DFT results

La8BiS7(100) surface (Fm-3m) by DFT (r2SCAN) -> surface energy 0.59 J/m²
InGaP2 (P-4m2) by DFT (r2SCAN) -> formation energy -0.42 eV per atom